DFT results

FeNi2O3 (P-3m1, #164), (10-10) biaxial strain, ε = -0.8% by DFT-PBEsol (remark: not the ground state) => net magnetic moment 1.14 μB/atom